Calculated properties

At the WC level, VNbO$_4$ [#60] shows a DOS near E$_F$ (about ±0.4 eV) of 0.335 states/eV per atom, an electron spin polarization in an energy window around E$_F$ of 79.93 % and a maximum local spin moment of 1.629 μ_B.
At the DFT (r2SCAN) level, P substituting for Si (site 10 of 11) in Sn3Si11C2 [P3m1] (2.27% P) (remark: doubtful: the cells may differ in a second way, such as a distortion that only some of them made, so their differences needn't come from the stated change) shows a DOS near E$_F$ (about ±0.4 eV) of 0.129 states/eV per atom.
According to DFT-PBEsol, Mn$_2$Cr$_3$WB$_8$ [#5] has a DOS near E$_F$ (about ±0.4 eV) of 0.609 states/eV per atom, an electron spin polarization in an energy window around E$_F$ of -0.48 %, a maximum local spin moment of 1.423 μ_B and an E$_{mix}$ (ref. MnCr$_2$B$_4$ and MnW$_2$B$_4$, both Immm) of 9.907 meV atom⁻¹.
According to TM, a neutral vacancy on the Sb sublattice (site 2 of 2) in Ca$_8$Sb$_5$Te [#82] (28-atom simulation cell) (remark: doubtful: the average over energy may be far from the value at the Fermi level itself, and can even change the other way) has a DOS near E$_F$ (about ±0.4 eV) of 0.109 states/eV per atom.
According to DFT (r2SCAN), a Cl atom occupying a S lattice site in Ti$_3$S [#63] (1 out of 6) has a DOS near E$_F$ (about ±0.4 eV) of 0.750 states/eV per atom.
At the DFT (r2SCAN) level, a Cr atom occupying an Au lattice site in A15 Ta$_3$Au (1 out of 8) shows a DOS near E$_F$ (about ±0.4 eV) of 0.962 states/eV per atom.
According to DFT (r2SCAN), HfZr5VSb2 [Amm2] has a DOS near E$_F$ (about ±0.4 eV) of 0.791 states/eV per atom, a Hill shear modulus of 42.82 GPa, a polycrystalline Young's modulus (Hill) of 113.9 GPa, a highest phonon frequency at q = 0 for the cell used in the calculation of 262.6 1/cm, an E$_{mix}$ (ref. Zr$_6$VSb$_2$ and Hf$_6$VSb$_2$, both P$\bar{6}$2m) of 12.07 meV atom⁻¹ and a ν$_H$ of 0.330.
At the DFT (LDA) level, HfZr$_2$Ti$_3$Sn$_3$ [#38] shows a DOS near E$_F$ (about ±0.4 eV) of 0.800 states/eV per atom.
At the DFT-PBEsol level, a neutral Ga vacancy (site 1 of 2) in YGa6Al [P4/mmm] (64-atom cell) shows a DOS near E$_F$ (about ±0.4 eV) of 0.409 states/eV per atom.
At the DFT (LDA) level, Nb$_{14}$FePt [#123] shows a DOS near E$_F$ (about ±0.4 eV) of 0.897 states/eV per atom.
According to DFT (r2SCAN), L12 Fe$_3$Pd has a DOS near E$_F$ (about ±0.4 eV) of 0.888 states/eV per atom, an electron spin polarization in an energy window around E$_F$ of -72.16 %, a maximum local spin moment of 3.076 μ_B and an orbital magnetic moment of the most magnetic element of 0.045 μ_B.
According to DFT-PBEsol, a Pb atom occupying a Mo lattice site in B2 MoW (dopant: Pb, 6.25%) has a DOS near E$_F$ (about ±0.4 eV) of 0.514 states/eV per atom.